Computed values

compound  space group  method  calculated electronic band gap [eV]
GePBr7  R3m  HSE06  2.83
monoclinic Tc5ZnGa3Si6  C2, #5  HSE06  1.10